Simulation summary

HSE gives the Cd2OSe(110) surface (space group I-42d, no. 122) (5.9 Å film) an average nearest-neighbour interatomic distance of 2.235 Å, a geometric slab thickness excluding atomic radii of 5.092 Å and a shortest interatomic distance of 2.086 Å.
MACE-MPA-0 (machine-learned potential) gives Fe6Ge4Mg (space group R-3m, no. 166) a Hill-averaged shear modulus GH of 41.05 GPa, a Young's modulus (Voigt–Reuss–Hill average) of 110.4 GPa, an elastic constant C11 of 198.9 GPa, an elastic constant C12 of 107.2 GPa, an elastic constant C13 of 60.76 GPa and an elastic constant C33 of 215.2 GPa.
LDA predicts that the CaGePtSi2(100) surface (space group I4mm, no. 107) (12.8 Å film) has an electronic DOS in a window of about ±0.2 eV centered on the Fermi energy of 0.349 states/eV per atom.
AM05 predicts that Ta2W5 (space group C2/m, no. 12) has a calculated electronic band gap of 0.00 eV.
r²SCAN predicts that P substituting for Te (site 1 of 3) in Hg2SeTe (space group P3m1) (1 in 9) has a substitution energy of 0.96 eV.
r²SCAN gives a neutral missing Ga atom in Ga2ScY2 (space group P4/mbm, no. 127) (30-atom cell, from the pure elements) a formation enthalpy of 2.28 eV.
HSE predicts that Fe substituting for Cr in CrN2W (space group Cm, no. 8) (1 in 8) has a cell spin magnetic moment of 0.853 μB and a maximum spin magnetic moment on a single atom of 3.379 μB.
sX-LDA gives Ba2IrO6Sr (space group C2/m, no. 12) a total magnetic moment per atom of 0.30 Bohr magnetons per atom.
BEEF-vdW gives the K2Se4TlV(001) surface (space group I-42m, no. 121) (15.3 Å film) a valence band maximum below the vacuum level of 5.58 eV.
PBEsol+U predicts that CrF8Sc2 (space group C2/m, no. 12) has a maximum spin magnetic moment on a single atom of 3.746 μB.
r²SCAN predicts that I substituting for Te (site 1 of 2) in In2Li2STe3 (space group C2, no. 5) (1 in 12) has an a of 13.72 Å, a unit-cell parameter b of 6.388 Å, a c-axis length of 6.246 Å, an average distance from the dopant site to its 4 nearest neighbors of 2.987 Å and an atomic volume change ΔΩ/Ω0 of 1.304 %.
r²SCAN gives Ni4Zn (space group R-3m) (remark: doubtful) a total magnetic moment per atom of 0.47 Bohr magnetons per atom.